{"compound": "CH3NHC(a) → CH2NHC(a) + H(a) on the Ru(10-11) facet", "method": "r2SCAN+rVV10//rev-vdW-DF2", "remark": "the same calculation in rev-vdW-DF2 missed its lab check", "activation energy (E_a) relative to the adsorbed reactant state [eV]": 0.82}
{"compound": "surface reaction Si2H6_ads → SiH3SiH2_ads + H_ads on Mo(110) with 2.9 × 10¹⁴ cm⁻² of preadsorbed (CH3)3CN", "system": "1.75 nm² cell", "method": "optB88-vdW//rev-vdW-DF2", "remark": "the same calculation in rev-vdW-DF2 missed its lab check on clean surfaces' barriers; it may split as it lands; the saddle is mainly another motion than the bond's breaking", "activation energy (E_a) relative to the adsorbed reactant state [eV]": 0.28}
{"compound": "the reaction BBB* → B2* + B* on Al/Ir-terminated IrAl(110)", "method": "rev-vdW-DF2", "remark": "this method missed its lab check", "activation energy (E_a) relative to the adsorbed reactant state [eV]": 1.12}
{"compound": "elementary step Cu(CH3N(CH3)CH2C(CH3)O)(ads) → Cu(ads) + CH3N(CH3)CH2C(CH3)O(ads) on the Cu(111) surface", "method": "optB88-vdW//rev-vdW-DF2", "remark": "the same calculation in rev-vdW-DF2 missed its lab check; DFT didn't follow the whole path", "activation energy (E_a) relative to the adsorbed reactant state [eV]": 0.70}
{"compound": "CoSi2(111) surface reaction SiHN(C(CH3)(NCH(CH3)2))(CH(CH3)2) → iPr-amd + SiH (Si termination, all species adsorbed)", "system": "iPr-amd: N,N'-diisopropylacetamidinate", "method": "optB88-vdW//rev-vdW-DF2", "remark": "the same calculation in rev-vdW-DF2 missed its lab check", "activation energy (E_a) relative to the adsorbed reactant state [eV]": 1.10}
{"compound": "reaction RhCl3(a) → RhCl2(a) + Cl(a) on RhSi(011) in the MnP structure with Si termination (axes b < a < c)", "method": "r2SCAN+rVV10//rev-vdW-DF2", "remark": "the same calculation in rev-vdW-DF2 missed its lab check; the barrier may be too low, as DFT didn't follow the whole path; it probably has a faster way to split", "activation energy (E_a) relative to the adsorbed reactant state [eV]": 0.46, "E_TS − E(gas-phase reactant) [eV]": -4.51}
{"compound": "the reaction SiBr3CH3* → SiBr3* + CH3* on Si-terminated TaSi2(10-12)", "method": "rev-vdW-DF2", "remark": "this method missed its lab check; only an estimate, as no saddle converged; further bonds break past the saddle", "activation energy (E_a) relative to the adsorbed reactant state [eV]": 1.41, "E_TS − E(gas-phase reactant) [eV]": 0.89}
{"compound": "CH3CHCHC* → CH2CHCHC* + H* on Co/Si-terminated CoSi(100)", "method": "optB88-vdW//rev-vdW-DF2", "remark": "the same calculation in rev-vdW-DF2 missed its lab check", "activation energy (E_a) relative to the adsorbed reactant state [eV]": 1.09}
{"compound": "cyclo[C(CH2CH3)(O)CHCHCHCH]_ad → CH3CH2C(O)CHCHCHCH_ad on the (111) surface of Rh", "method": "optB88-vdW//rev-vdW-DF2", "remark": "the same calculation in rev-vdW-DF2 missed its lab check", "activation energy (E_a) relative to the adsorbed reactant state [eV]": 0.62}
{"compound": "reaction SiOC(CH3)(CHC(CH3)(O))* → acac* + Si* on Si-terminated IrSi(011) (axes b < a < c)", "system": "acac: acetylacetonate", "method": "RPBE//rev-vdW-DF2", "activation energy (E_a) relative to the adsorbed reactant state [eV]": 0.58}
{"compound": "the reaction Hacac* → acac* + H* on Al/Co-terminated CoAl(110)", "system": "Hacac: acetylacetone (enol), acac: acetylacetonate", "method": "optB88-vdW//rev-vdW-DF2", "remark": "the same calculation in rev-vdW-DF2 missed its lab check", "activation energy (E_a) relative to the adsorbed reactant state [eV]": 0.25, "E_TS − E(gas-phase reactant) [eV]": -1.25}
{"compound": "Ta(CH3O)3(NH3)*-to-Ta(CH3OH)(CH3O)2(NH2)* step on an ε-TaN(10-11) slab terminated by N atoms", "method": "r2SCAN+rVV10//rev-vdW-DF2", "remark": "the same calculation in rev-vdW-DF2 missed its lab check; the barrier may be too low, as DFT didn't follow the whole path", "activation energy (E_a) relative to the adsorbed reactant state [eV]": 1.35}